## Al(EtCp)I2 adsorbed on Al-terminated Ni2Al3(10-11)
rev-vdW-DF2 results
remark: an adsorbate's ring lies on the surface, and has nearly left its metal; some starts fell apart, so it may be short-lived
shortest Al(adsorbate)–Al(surface) bond length: 2.64 Å
nearest-neighbour C_ads–Al_surf distance: 2.05 Å
nearest-neighbour I_ads–Al_surf distance: 2.92 Å
longest C-C bond length in the adsorbate: 1.56 Å
r(Al–C) within the adsorbate: 2.03 Å
longest Al-I bond length in the adsorbate: 2.81 Å

## Al(EtCp)(CH3)2 adsorbed on Al-terminated NiAl(100)
rev-vdW-DF2 results
remark: an adsorbate's ring lies on the surface, and has nearly left its metal
shortest Al(adsorbate)–Al(surface) bond length: 2.67 Å
nearest-neighbour C_ads–Al_surf distance: 2.03 Å
longest Al-C bond length in the adsorbate: 2.38 Å
longest C-C bond length in the adsorbate: 1.57 Å

## AlH3(N(CH3)3) adsorbed on Al-terminated RuAl(100) precovered with 1.9 chd per nm², 1.61 nm² cell, chd: 1,3-cyclohexadiene
rev-vdW-DF2 results
shortest Al(adsorbate)–Al(surface) bond length: 2.61 Å
nearest-neighbour Al_ads–Ru_surf distance: 2.65 Å
nearest-neighbour H_ads–Al_surf distance: 1.75 Å
r(Al–N) within the adsorbate: 2.12 Å
r(C–N) within the adsorbate: 1.49 Å
longest Al-H bond length in the adsorbate: 1.83 Å